Simulation summary

- GaMg3 (R-3m): DFT (PBEsol) second-order elastic constant C33 78.58 GPa, second-order elastic constant C44 19.08 GPa, isotropic Poisson ratio (VRH) 0.291, polycrystalline longitudinal sound velocity 4.978 km/s, shear sound speed (polycrystalline) 2.705 km/s, Debye temperature derived from elastic moduli 330.8 K
- Al2MoZr3N2 (P3m1): DFT (PBEsol) second-order elastic constant C33 274.7 GPa, second-order elastic constant C44 123.0 GPa, isotropic Poisson ratio (VRH) 0.233, polycrystalline longitudinal sound velocity 6.950 km/s, shear sound speed (polycrystalline) 4.099 km/s, Debye temperature derived from elastic moduli 545.4 K
- Pd5Ag4 (I4/mmm): DFT (PBEsol) second-order elastic constant C33 201.0 GPa, second-order elastic constant C44 79.40 GPa, isotropic Poisson ratio (VRH) 0.352, polycrystalline longitudinal sound velocity 4.494 km/s, shear sound speed (polycrystalline) 2.145 km/s, Debye temperature derived from elastic moduli 288.8 K
- In4HgAs4Se (R3m): DFT (PBEsol) second-order elastic constant C33 99.65 GPa, second-order elastic constant C44 20.85 GPa, isotropic Poisson ratio (VRH) 0.310